Simulation summary

According to r2SCAN+rVV10, the rutile phase of TiO2 ((101) film strained 25% of the way to the lattice of MoO2, space group P1) (remark: not checked against measurements; its symmetry isn't settled) has an energy cost of straining the stress-free cell of 7.7 meV per formula unit, a ½(σ_11 + σ_22) in the film plane (positive when tensile) of 3.6 GPa, a film in-plane strain set through the basal cell parameter (positive in tension) of 1.44 % and an in-plane lattice-mismatch strain via c (negative if compressive) of -1.44 %.

According to r2SCAN, interstitial O at the coincidence interface of tetragonal MoSi2(110) with TiN(001) (most stable site, one solute atom per 1.06 nm², matched at 6:12 surface cells, rotated by 1.7°, TiN strained by 2.7% and -3.8%) (remark: an idealized interface, with no sites tried inside the TiN) has a distance from the O solute to the nearest Si atom of 1.74 angstrom, a distance from the O solute to the nearest Ti atom of 2.12 angstrom, a distance from the O solute to the nearest Mo atom of 2.37 angstrom, an atoms-in-molecules (AIM) charge of the O solute atom of -1.64 e and a Voronoi polyhedral volume of the O solute atom of 10.3 Å^3.

At the rev-vdW-DF2 on r2SCAN+rVV10 geometries level, Al single atom on freestanding 1H-MoS2 (monolayer) with a 21.8° tilt grain boundary of 5-7 dislocation cores and S-S bonds (remark: not checked against measurements; a trap on the path costs more to leave; the highest hop lies on one face, not in the crossing; leaving the opening costs more) shows an activation energy for penetration of the sheet from the site where it lands of 0.26 eV.

At the HSE06 level, the complex formed by an O vacancy and a La substitutional on Hf (V_O–La_Hf) in monoclinic HfO2 (space group P21/c, monoclinic) (charge -2, spin 1/2, on the O site with 3 Hf at a mean 2.08 Å, about C1 symmetry, nucleus: O with 4 Hf at 2.15 to 2.31 Å, 3.96 Å from the atom with the most spin) shows a smallest-magnitude principal value of the ¹⁷O hyperfine tensor of -5.80 MHz, a ¹⁷O principal hyperfine coupling constant (middle by magnitude) of -5.88 MHz, a ¹⁷O HFC principal value A_ii (greatest in magnitude) of -11.7 MHz and a core contribution to the ¹⁷O Fermi contact term of 1.18 MHz.

At the RPBE + defect scattering theory level, Cu on Si's site in RhSi (space group Pnma) (remark: not checked against measurements; only the initial slope, as a whole at.% may add far less) shows an isotropic average of the dilute-limit defect resistivity per at.% of 185 μΩ cm per at.%.

According to r2SCAN+rVV10, one N2 molecule in amorphous Al2O3 network (at one cell's bottleneck, in a ring of 5 Al and 5 O atoms, centred 1.66 Å from the nearest atom of the undisturbed glass, closest contact N to Al 2.02 Å) (remark: not checked against measurements; a learned potential made the glass; bonds of the glass change; for the intact gas, which may also react with the glass; the gas is partly an ion, which semilocal DFT favours; a lower path may be missing) has an E_TS − E_gas for permeation (TS: highest point of the easiest path through the glass, gas: free-gas reference state) of 5.05 eV, a bottleneck energy of the easiest diffusion path through the glass, relative to the most stable site of 4.32 eV and a ΔE_ZPE for the barrier to permeation of 0.09 eV.

At the scalar-relativistic Hartree-Fock level, an isolated pair of neutral Cl and Ba atoms (lowest electronic state found, relative to the separate atoms) (remark: not checked against measurements) shows a V(r = 1.2 Å) of 88.37 eV, a V(r = 1.3 Å) of 61.30 eV, a V(r = 1.4 Å) of 42.44 eV, a V(r = 1.5 Å) of 28.97 eV, a V(r = 1.6 Å) of 19.52 eV and a V(r = 1.8 Å) of 7.832 eV.

At the rev-vdW-DF2 level, S-substitutional Ag in freestanding ML 2H-WS2 (remark: such values missed their lab check) shows a (0/+) charge transition level above the VBM of 0.69 eV, a (0/+) charge transition level below the CBM of 1.18 eV, a CTL (+1/0) w.r.t. vacuum of -5.24 eV, a (-/0) charge transition level above the VBM of 1.77 eV, a (-/0) charge transition level below the CBM of 0.09 eV and a CTL (0/-1) w.r.t. vacuum of -4.16 eV.

According to ωB97M-V/SMD//B3LYP-D4, the aqueous cleavage of the B-O bond of B(OH)2-OSi(OH)3 (a cluster model of borosilicate glass) by HF with acetic acid (3 further explicit waters, etchant at 1 mol/L, its parts already together, associative path) (remark: this method missed its lab check) has a reactant-complex free energy at 25 °C, referenced to the free reactants of 12.5 kJ mol⁻¹, a ΔG of TS1 for B-F bond formation at 25 °C with respect to the separate reactants of 40.4 kJ mol⁻¹, a Gibbs energy change from the separated reactants to the first intermediate (adduct) at 25 °C of 20.8 kJ mol⁻¹, a Gibbs free energy of the second intermediate (adduct) relative to the separated reactants at 25 °C of 5.7 kJ mol⁻¹, a Gibbs free energy of TS3 (2 H transfers) relative to the separated reactants at 25 °C of 24.7 kJ mol⁻¹ and a Gibbs energy ΔG at 25 °C of the third intermediate (an adduct) referenced to infinitely separated reactants of 24.7 kJ mol⁻¹.

At the r2SCAN level, the bcc Mo Σ13 (431)[-111] symmetric tilt grain boundary containing P (one solute atom per 1.01 nm²) (remark: this method missed its lab check) shows a ΔE_seg for the most stable segregation site, bulk Mo substitutional reference (negative = attractive) of -1.50 eV.

At the HSE06 level, the complex formed by a Si vacancy and an O vacancy (V_Si–V_O) in alpha-quartz SiO2 (charge +1, spin 1/2, about C1 symmetry, nucleus: O with 2 Si at 1.71 to 1.72 Å, part of the defect, 2.93 Å from the atom with the most spin) (remark: this charge is never the stable one) shows a smallest-magnitude principal value of the ¹⁷O hyperfine tensor of 0.20 MHz, a ¹⁷O principal hyperfine coupling constant (middle by magnitude) of 0.40 MHz, a ¹⁷O HFC principal value A_ii (greatest in magnitude) of -3.17 MHz and a core contribution to the ¹⁷O Fermi contact term of 0.74 MHz.

According to r2SCAN+rVV10, the band of the rock of CH3 bonded to Al and Si (mixed with the rock of CH3 bonded to Si; skeletal bend at Al bonded to four N; one mode per cell) at the reacting site after the step SiMe3(NMe2) → SiMe3* + NMe2* on bare AlN(10-10) (0.9 nm² cell) (remark: the product may have lower forms) has a contribution of the assigned motion to the band of 29 %.

According to HSE06-D3(BJ)//r2SCAN+rVV10, the reaction BCl3(g) → BCl2* + Cl* (dissociative adsorption) at the two atoms of one dimer (bare Si and bare Si) on Cl-terminated Si(001)-2×1 (except at the reaction site) (2.36 nm² cell) (remark: its k-points omit Γ, so the gap may be too wide) has a calculated HOMO–LUMO gap of the thin slab before reaction (including surface states) of 1.56 eV, a slab HOMO energy vs. vacuum before reaction of -6.32 eV, an E_LUMO of the slab vs. vacuum (before the step) of -4.76 eV, a calculated electronic gap of the thin slab model with its surface states in the TS structure of 1.47 eV and a calculated gap between the highest occupied and lowest unoccupied levels of the thin slab bearing the adsorbed products (surface states included) of 2.29 eV.

According to r2SCAN+rVV10, wurtzite GaN with 4.17% B on the cation sublattice ((0001) film at -3% biaxial strain, one quasi-random Ga46B2N48 cell, lowest unconstrained path found for polarization reversal in 48 formula units) has a transition-state volume per cation of 21.60 Å^3, a c/a at the transition state of 1.748 and a calculated band gap (at the transition state) of 2.56 eV.

At the r2SCAN level, a free-standing [110] nanowire (d = 0.44 nm) of Ta (space group Im-3m, cubic) (4 atoms per repeat) (remark: this method missed its lab check on elements' work functions; magnetic here, unlike the bulk, perhaps spuriously) shows a workfunction ϕ of 3.50 eV.

According to transition-state theory with Eckart tunneling on ωB97M-V//ωB97X-D3(BJ), the gas-phase conversion of WCl6 to WCl5I via protonolysis by HI with release of HCl (remark: this method missed its lab check on rates) has a log10 k at 100 °C (high-pressure limit, k in cm³ molecule⁻¹ s⁻¹) of -30.1, a log10 k at 200 °C (high-pressure limit, k in cm³ molecule⁻¹ s⁻¹) of -26.3, a log10 k at 300 °C (high-pressure limit, k in cm³ molecule⁻¹ s⁻¹) of -23.8 and a log10 k at 400 °C (high-pressure limit, k in cm³ molecule⁻¹ s⁻¹) of -22.0.